Na2ZnGeO4 (Pc)
functional: r²SCAN
electronic permittivity by r2SCAN: 2.88

LaPb2 (Cmmm)
functional: r²SCAN
magnetic moment: 0.00 μB/atom

NaLaOsH6 (P3m1)
functional: r2SCAN+rVV10
formation energy: -0.49 eV/atom

Pb3Ti2Br4 (P-3m1)
functional: r²SCAN
least plasma energy over polarisations: 0.26 eV
share of sunlight that a flat surface absorbs: 41 %
plasmonic quality −ε1/ε2 at 633 nm: 0.31
reflectance at 633 nm: 58 %
transmittance of daylight through a film 10 nm thick: 33 %